First-principles data

crystal	symmetry	functional	maximum atom-resolved spin moment [μ_B]
CrSbSe	P2_13	MGGAC	3.228